1. Ag2BeSiTe4 (I-4): r2SCAN with spin-orbit coupling r²SCAN valence-band split-off gap Δ$_{so}$ 0.678 eV, VBM spin splitting (r2SCAN) 36 meV, r2SCAN k-linear spin-splitting coefficient at the VBM 0.61 eV Å, relative weight of the Rashba component in the r2SCAN valence-band-edge spin texture 0.00 %, fraction of the valence-band-edge spin texture along a single axis (r2SCAN) 50 %